Simulation summary

As measured, LaS (Fm-3m) has a bulk modulus of 89 GPa. According to DFT-PBEsol, rock-salt LaS (space group Fm-3m) has a bulk modulus of 90 GPa.
According to vdW-DF-C09, rhombohedral Hf3Ge3N8 (space group R3, #146) has a theoretical smallest direct gap of 1.267 eV.
According to MACE-MPA-0 (machine-learned potential), hexagonal CoTe (space group P6_3/mmc, #194) has a lowest optical phonon at the zone centre (negative if imaginary) of 68.78 cm⁻¹.
At the DFT-HSE06 level, tetragonal TlAlH4 (space group I4/mcm, #140) shows a theoretical band gap of 0.6 eV.